Task: estimate the DFT (LDA) result for SeSiY<sub>2</sub> (I4<sub>1</sub>/amd, tetragonal).
Answer: density of states within about 0.2 eV of the Fermi level 0.228 states/eV per atom